When SrFe2As2 in I4/mmm (on the lattice of CaFe2As2) is calculated with DFT (PBEsol), the density of states N(E) averaged over approximately E_F ± 0.2 eV is 0.437 states/eV per atom.
We ran DFT (PBEsol) on PbCaZr2O6 in Cmmm and found that its hole effective mass m_h* harmonically averaged over directions is 0.496 m₀.
When SiGe in I-4m2 is calculated with MS2 (remark: doubtful: it includes the strain energy of another functional's geometry), the ΔH_f is 0.39 eV per atom.
We ran revPBE on antiperovskite Fe3GaN (spins ferromagnetic) and found that its spin polarization P close to the Fermi level is -26.44 % and its maximum spin magnetic moment on a single atom is 1.818 Bohr magnetons.
We ran DFT (PBEsol) on TcO3 in Pm-3m and found that its ⟨v_F⟩ is 7.742 10⁵ m/s, its shear modulus (VRH average) is 122.7 GPa, its E_VRH is 312.7 GPa, its elastic stiffness c11 is 574.3 GPa, its elastic stiffness c12 is 58.94 GPa and its elastic stiffness c44 is 70.86 GPa.
We ran rev-vdW-DF2 on Mo4SeTe7 in P3m1 (-1% uniaxial strain along [1-100]) and found that its a-axis lattice constant is 3.493 angstrom, its lattice parameter c is 28.01 angstrom, its density is 7.559 g/cm³, its average nearest-neighbour interatomic distance is 2.701 angstrom, its minimum first-shell coordination distance d_min of Mo is 2.569 angstrom and its longest Mo–neighbour distance in the first coordination sphere is 2.743 angstrom.
When ScRh6C2Se2 in Pm is calculated with LAK, the density of states N(E) averaged over approximately E_F ± 0.4 eV is 0.527 states/eV per atom.
When TaW2ZrS8 in Pmm2 is calculated with GFN1-xTB (tight binding), the density of states N(E) averaged over approximately E_F ± 0.4 eV is 0.501 states/eV per atom, the shear modulus (VRH average) is 23.70 GPa, the E_VRH is 62.57 GPa and the Voigt-Reuss-Hill Poisson ratio ν_VRH is 0.320.